We ran r2SCAN+rVV10 on ordered GaGe0.5Si0.5Se (R3m) and found that its volume is 24 Å3/atom.

When Sc2Th3N6 (R-3c) is calculated with r²SCAN, the calculated density is 9.11 g/cc and the atomisation energy per atom is 6.85 eV per atom.

When SrAg3Au2 (P4/nmm) is calculated with r2SCAN+rVV10, the calculated density is 9.87 g/cc, the atomisation energy per atom is 3.32 eV per atom and the D(E_F) is 0.322 per eV per atom.

We ran r²SCAN on La5Ni2Si3 (P21/m) (remark: the magnetic order is undecided) and found that its magnetic moment per atom is 0.1 μ_B/atom.

When Lu3SiC (Cmcm) is calculated with r²SCAN (remark: the magnetic order is undecided), the largest site-resolved magnetic moment is 0.11 μB, the μ_0M_s is 0.13 T and the absolute DOS spin polarization at E_F is 23 %.

We ran HSE06 on NaLaGd6Zr2N10 (P-6m2) and found that its theoretical minimum direct band gap is 1.01 eV.

When Na2Sr4(O2)5 (C2/c) is calculated with derived from HSE06, and from the study of self-trapping (r2SCAN, with the carrier's self-interaction removed), with any spin-orbit correction, the theoretical band gap (including any spin-orbit correction) minus the self-trapped hole level depth is 1.90 eV.

When GaSbO4 (P2/c) is calculated with r²SCAN, the volume is 11 Å3/atom.

When ordered Zr0.5Ti0.5N (R-3m) is calculated with PBEsol, the shear elastic modulus is 171 GPa and the elastic modulus is 425 GPa.

When CsCuZn2Al2Te6 (C2221) is calculated with HSE06+D3, the magnetic moment per atom is 0.0 μ_B/atom.

When ZnScAlO4 (P2/m) is calculated with HSE06, the theoretical minimum direct band gap is 5.22 eV.

When ordered Ga0.2Al0.8P (Cmc21) is calculated with HSE06, the theoretical minimum direct band gap is 2.88 eV and the theoretical band-gap energy (incl. SOC) is 2.51 eV.

We ran r²SCAN on Ti3GeO8 (P-4m2) and found that its calculated density is 4.25 g/cc, its E_compound − E_competing phases is 32 meV per atom and its atomisation energy per atom is 6.31 eV per atom.

When Cu2SnSb2 (P63/mmc) is calculated with r²SCAN, the magnetic moment per atom is 0.0 μ_B/atom.

We ran r²SCAN on PdBi3 (Im-3) and found that its shear elastic modulus is 21 GPa and its elastic modulus is 58 GPa.

We ran r2SCAN with spin-orbit coupling, by independent particles and with the shift to HSE06's gap, at long wavelengths on Bi2Sc3SbO12 (P2/c) (gap: HSE06, wavelength: 589, thickness: 500) and found that its static refractive index (independent-particle approximation with spin-orbit coupling) is 2.13 and its long-wavelength birefringence in the independent-particle approximation with spin-orbit coupling is 0.071.